According to HSE06, SrCa2In2As4 [C2/m] has a heat of formation of -0.9 eV atom⁻¹.